DFT results

When hexagonal close-packed nickel is calculated with vdW-DF2, the density of states within about 0.2 eV of the Fermi energy is 2.220 states/eV per atom, the mean magnitude of the group velocity on the Fermi surface is 1.823 10⁵ m/s, the DOS spin polarization near EF is -85.01 % and the maximum spin magnetic moment on a single atom is 0.655 Bohr magnetons. When Ni (fcc, Fm-3m) is measured, the ordered moment is 0.6 μB (for Ni, 0 K, neutron diffraction).

We ran HSE06 hybrid DFT on the (11-20) surface of IrCo4Ni3 [P3m1] (5.1 Å thick) (remark: doubtful: the cells may be in different spin or electronic states, so their differences needn't come from the stated change) and found that its density of states within about 0.2 eV of the Fermi energy is 0.163 states/eV per atom, its DOS spin polarization near EF is 53.51 % and its maximum spin magnetic moment on a single atom is 2.231 Bohr magnetons.

When the (100) surface of CrIr2Rh [Ama2] (8.5 Å thick) is calculated with r2SCAN+rVV10 (remark: doubtful), the density of states within about 0.2 eV of the Fermi energy is 1.031 states/eV per atom, the DOS spin polarization near EF is 25.39 % and the maximum spin magnetic moment on a single atom is 3.213 Bohr magnetons.

We ran HSE06 hybrid DFT on the (100) surface of Ti2Nb5Mo [I4/mmm] (11.4 Å thick) and found that its density of states within about 0.2 eV of the Fermi energy is 1.125 states/eV per atom.

We ran r2SCAN meta-GGA on a (101)-oriented film of Au2SiTe4 (roughly 10 angstroms thick, using the ordered phase's crystallographic axes) and found that its density of states within about 0.2 eV of the Fermi energy is 0.599 states/eV per atom.

When the (100) surface of Mn2Fe [C2/m] (17.3 Å film) is calculated with GGA-PBEsol, the density of states within about 0.2 eV of the Fermi energy is 1.206 states/eV per atom.

When the (001) surface of Ti4VN4 [I4/m] (6.3 Å thick) is calculated with vdW-DF-C09, the density of states within about 0.2 eV of the Fermi energy is 0.591 states/eV per atom, the DOS spin polarization near EF is 8.94 % and the maximum spin magnetic moment on a single atom is 0.692 Bohr magnetons.

We ran r2SCAN+D3(BJ) on the (110) surface of ScAgCuIn [F-43m] (11.5 Å film) and found that its density of states within about 0.2 eV of the Fermi energy is 0.505 states/eV per atom.

We ran GGA-PBEsol on the (010) surface of MgTi5N6 [C2/m] (8.9 Å thick) and found that its density of states within about 0.2 eV of the Fermi energy is 0.408 states/eV per atom.

We ran GGA-PBEsol on the (010) surface of In5P2Sb3 [Immm] (5.8 Å film) and found that its density of states within about 0.2 eV of the Fermi energy is 0.562 states/eV per atom.

When the (110) surface of Sr4RhAg [C2/c] (14.3 Å film) is calculated with N12, the density of states within about 0.2 eV of the Fermi energy is 0.693 states/eV per atom.

We ran GGA-PBEsol on the (101) surface of Hf4NbZn5 [P4/mmm] (9.8 Å thick) and found that its density of states within about 0.2 eV of the Fermi energy is 0.913 states/eV per atom.